{"formula": "reaction Mo(C6H6)2* → Mo(cyclo[CCHCHCHCHCH])(C6H6)* + H* on CO-precovered Mo(321), CO density 6.6 nm⁻²", "case": "periodic surface cell of 1.67 square nanometres", "xc": "harmonic transition-state theory on RPBE//rev-vdW-DF2", "remark": "may be too fast, as any rise to the separated fragments isn't counted", "decadic logarithm of the reactive sticking coefficient at 300 °C in the absence of blocking by the layer": -12.2}
{"formula": "reaction Ru(acac)2(CO)2* → Ru(acac)(CO)2* + acac* on Ru(10-15) precovered with 1.2 acac per nm²", "case": "1.69 nm² cell, acac: acetylacetonate", "xc": "harmonic transition-state theory on RPBE//rev-vdW-DF2", "remark": "DFT didn't follow the whole path; may be too fast, as any rise to the separated fragments isn't counted", "decadic logarithm of the reactive sticking coefficient at 300 °C in the absence of blocking by the layer": -23.7}
{"formula": "decomposition of surface-bound Rh(CH2CHCH2)3 to surface-bound Rh(CH2CHCH2)2(CH2CHCH) and hydrogen adatom on Rh(100)", "xc": "harmonic transition-state theory on r2SCAN+rVV10//rev-vdW-DF2", "remark": "the same calculation in rev-vdW-DF2 missed its lab check on barriers; it probably has a faster way to split", "base-10 logarithm of the reactive sticking coefficient at 300 °C": 0.0}
{"formula": "elementary step Mo(CO)6* → Mo(CO)5* + CO* on the Si-terminated tetragonal MoSi2(112) slab bearing 19.4 Mo per nm²", "case": "periodic surface cell of 1.65 square nanometres", "xc": "harmonic transition-state theory on rev-vdW-DF2", "remark": "this method missed its lab check on clean surfaces' barriers; only an estimate, as no saddle converged; may be too fast, as any rise to the separated fragments isn't counted", "base-10 logarithm of the reactive sticking coefficient at 300 °C": 0.0}
{"formula": "*(CH3)3CNH2 → *CH3C(CH2)(CH3)NH2 + *H on Ir(111) predosed with chlorine to 6.8 atoms nm⁻²", "case": "periodic surface cell of 1.03 square nanometres", "xc": "harmonic transition-state theory on rev-vdW-DF2", "remark": "this method missed its lab check on clean surfaces' barriers; any barrier to entering the layer is left out; may be too fast, as any rise to the separated fragments isn't counted", "decadic logarithm of the reactive sticking coefficient at 300 °C in the absence of blocking by the layer": 0.0}
{"formula": "Si2H6* dissociation into SiH3SiH2* and H* on Si-terminated NbSi2(10-12) with 16.3 preadsorbed F atoms per nm²", "case": "periodic surface cell of 1.53 square nanometres", "xc": "harmonic transition-state theory on RPBE//rev-vdW-DF2", "remark": "the layer has a lower arrangement that the search missed; the surface itself rearranges; the layer rearranges into a higher form than its reference, and a lower one may exist; may include a further rebuilding of the surface", "decadic logarithm of the reactive sticking coefficient at 300 °C in the absence of blocking by the layer": -21.6}
{"formula": "the reaction Si3H8* → SiH3SiHSiH3* + H* on Si-terminated CoSi2(111) precovered with 3.4 (EtCp) per nm²", "case": "1.49 nm² cell", "xc": "harmonic transition-state theory on RPBE//rev-vdW-DF2", "remark": "the layer has a lower arrangement that the search missed", "decadic logarithm of the reactive sticking coefficient at 300 °C in the absence of blocking by the layer": -36.2}
{"formula": "the reaction Ni(dmap)2* → Ni(CH3N(CH3)CH2C(CH3)O)(dmap)* + H* on Al/Ni-terminated NiAl(110) precovered with 1.8 CH3CH(CH2)CH3 per nm²", "case": "1.64 nm² cell, dmap: 1-dimethylamino-2-propoxide", "xc": "harmonic transition-state theory on rev-vdW-DF2", "remark": "this method missed its lab check on clean surfaces' barriers; the barrier may be far too high, as the path may not begin at the reactant's lowest pose; any barrier to entering the layer is left out; may be too fast, as any rise to the separated fragments isn't counted", "decadic logarithm of the reactive sticking coefficient at 300 °C in the absence of blocking by the layer": 0.0}
{"formula": "AlH(CH3)2* dissociation into Al(CH3)2* and H* on Al-terminated Al3Ti(110) with 8.6 preadsorbed Br atoms per nm²", "case": "periodic surface cell of 1.4 square nanometres", "xc": "harmonic transition-state theory on RPBE//rev-vdW-DF2", "remark": "the layer has a lower arrangement that the search missed; the surface itself rearranges; counts from the reactant's rearranged layer; may include a further rebuilding of the surface; a lower path, on which other bonds change too, may exist; any barrier to entering the layer is left out", "decadic logarithm of the reactive sticking coefficient at 300 °C in the absence of blocking by the layer": -9.1}
{"formula": "the reaction AlH3(N(CH3)3)* → AlH2(N(CH3)3)* + H* on Al-terminated γ-TiAl(110) precovered with 8.8 Cl per nm²", "case": "1.37 nm² cell", "xc": "harmonic transition-state theory on RPBE//rev-vdW-DF2", "remark": "the layer has a lower arrangement that the search missed; the surface itself rearranges; counts from the reactant's rearranged layer; the search may have missed a lower arrangement of the layer; may include a further rebuilding of the surface; the layer is metastable; no saddle, as the path falls straight to the products; may be too fast, as any rise to the separated fragments isn't counted", "decadic logarithm of the reactive sticking coefficient at 300 °C in the absence of blocking by the layer": -4.7}
{"formula": "SiH2I2* scission to SiH2I* + I* on Si-terminated IrSi (011) (axis convention b < a < c) precovered by 5.1 F nm⁻²", "case": "periodic surface cell of 1.57 square nanometres", "xc": "harmonic transition-state theory on optB88-vdW//rev-vdW-DF2", "remark": "the same calculation in rev-vdW-DF2 missed its lab check on clean surfaces' barriers; any barrier to entering the layer is left out", "decadic logarithm of the reactive sticking coefficient at 300 °C in the absence of blocking by the layer": -2.0}
{"formula": "the reaction Ti(C6H6)2* → Ti(C6H6)* + C6H6* on Si-terminated C54-TiSi2(111) precovered with 1.7 C6H6 per nm²", "case": "1.82 nm² cell", "xc": "harmonic transition-state theory on rev-vdW-DF2", "remark": "this method missed its lab check on clean surfaces' barriers; the path may rise further; any barrier to entering the layer is left out; only an estimate, as no saddle converged; may be too fast, as any rise to the separated fragments isn't counted", "decadic logarithm of the reactive sticking coefficient at 300 °C in the absence of blocking by the layer": -1.5}
{"formula": "reaction Al(CH3)2Cl* → Al(CH3)Cl* + CH3* on Al-terminated θ-CuAl2(001) precovered with 3.8 (Cp) per nm²", "case": "periodic surface cell of 1.83 square nanometres", "xc": "harmonic transition-state theory on r2SCAN+rVV10//rev-vdW-DF2", "remark": "the same calculation in rev-vdW-DF2 missed its lab check on clean surfaces' barriers; the barrier may be far too high, as the path may not begin at the reactant's lowest pose; the layer rearranges into a higher form than its reference, and a lower one may exist; the search may have missed a lower arrangement of the layer; may be too fast, as any rise to the separated fragments isn't counted", "decadic logarithm of the reactive sticking coefficient at 300 °C in the absence of blocking by the layer": -12.7}
{"formula": "cleavage of WOCl4* into WOCl3* + Cl* on a tetragonal WSi2(112) slab terminated by Si and pre-covered by 4.8 CH3 per nm²", "case": "periodic surface cell of 1.24 square nanometres", "xc": "harmonic transition-state theory on r2SCAN+rVV10//rev-vdW-DF2", "remark": "the same calculation in rev-vdW-DF2 missed its lab check on clean surfaces' barriers; the surface itself rearranges; the layer rearranges into a higher form than its reference, and a lower one may exist; DFT didn't follow the whole path; may be too fast, as any rise to the separated fragments isn't counted", "decadic logarithm of the reactive sticking coefficient at 300 °C in the absence of blocking by the layer": -8.7}
{"formula": "reaction HCl* → Cl* + H* on Ni-terminated δ-Ni2Si(100) (axes b < a < c) precovered with 3.8 SiCl per nm²", "case": "periodic surface cell of 1.05 square nanometres", "xc": "harmonic transition-state theory on optB88-vdW//rev-vdW-DF2", "remark": "the same calculation in rev-vdW-DF2 missed its lab check on clean surfaces' barriers; any barrier to entering the layer is left out", "decadic logarithm of the reactive sticking coefficient at 300 °C in the absence of blocking by the layer": 0.0}
{"formula": "the reaction AlCl3* → AlCl2* + Cl* on Al/Sc-terminated Al3Sc(111) precovered with 10.3 Sc per nm²", "case": "1.16 nm² cell", "xc": "harmonic transition-state theory on optB88-vdW//rev-vdW-DF2", "remark": "the same calculation in rev-vdW-DF2 missed its lab check on clean surfaces' barriers; the surface itself rearranges; the program warned about an electronic state; may be too fast, as any rise to the separated fragments isn't counted", "base-10 logarithm of the reactive sticking coefficient at 300 °C": 0.0}